Calculated properties

Q: What does r2SCAN+rVV10 on rescaled r2SCAN geometries give for the bound Br–vacancy pair, with the vacancy on the Ni site, in Ni2Si (dinickel silicide) in Pnma (energetically most favorable Ni site) (remark: not checked against measurements; the whole cell distorts with the interstitial, so it may depend much on the cell's size; the small cell strains the interstitial, raising its energy; includes the vacancy's move to another kind of site)?
A: The log10 of the vacancy concentration per host atom required to trap 50% of the Br at 100 °C is -42.1, the log10 of the vacancy concentration per host atom required to trap 50% of the Br at 400 °C is -23.3 and the log10 of the vacancy concentration per host atom required to trap 50% of the Br at 800 °C is -14.6.

Task: estimate the r2SCAN result for the bound Br–vacancy pair, with the vacancy on the Al site, in AlTiN2 in I41/amd (remark: not checked against measurements; the small cell strains the interstitial, raising its energy; the lone vacancy reconstructs, with one Ti atom moved from its own site to a site of Al).
Answer: log10 of the vacancy concentration per host atom required to trap 50% of the Br at 100 °C -28.7, log10 of the vacancy concentration per host atom required to trap 50% of the Br at 400 °C -15.8 and log10 of the vacancy concentration per host atom required to trap 50% of the Br at 800 °C -9.8

Q: What does PBEsol on rescaled r2SCAN geometries give for the bound Br–vacancy pair, with the vacancy on the C site, in TaC (tantalum carbide) in Fm-3m (remark: not checked against measurements; the small cell strains the interstitial, raising its energy)?
A: The log10 of the vacancy concentration per host atom required to trap 50% of the Br at 100 °C is -74.4, the log10 of the vacancy concentration per host atom required to trap 50% of the Br at 400 °C is -40.9 and the log10 of the vacancy concentration per host atom required to trap 50% of the Br at 800 °C is -25.4.

Task: estimate the r2SCAN+rVV10 on rescaled r2SCAN geometries result for Br trapped at a vacancy of N in TaN in P-6m2 (remark: not checked against measurements; the small cell strains the interstitial, raising its energy).
Answer: log10 of the vacancy concentration per host atom required to trap 50% of the Br at 100 °C -116.7, log10 of the vacancy concentration per host atom required to trap 50% of the Br at 400 °C -64.5 and log10 of the vacancy concentration per host atom required to trap 50% of the Br at 800 °C -40.3